First-principles data

r2SCAN+rVV10 gives the (0001) HgMoTe2 surface in #187 a specific surface energy of 0.23 J/m^2. r2SCAN gives Na2CdGeO4 in I-42m an atomic volume of 14.3 Å^3/atom. r2SCAN gives Ni2Cu10AgAu11 in #123 a crystal density of 14.54 g cm⁻³, a ΔE vs. competing phases of 35 meV per atom, a cohesive energy of 3.72 eV per atom and a total density of states (TDOS) at EF of 0.32 per eV per atom. r2SCAN predicts that MoPt2 in #10 has a crystal density of 17.69 g cm⁻³, a ΔE vs. competing phases of 123 meV per atom, a cohesive energy of 5.93 eV per atom and a total density of states (TDOS) at EF of 0.84 per eV per atom.